r²SCAN+rVV10 predicts that amorphous Zr50Ti40Bi10 oxide (remark: a learned potential made the glass) has a density of 5.320 g/cm³, a Young's modulus of 124 GPa, a mean coordination of the cations of 6.14, a mean bond length of 2.086 Å and a formation energy of -3.34 eV/atom.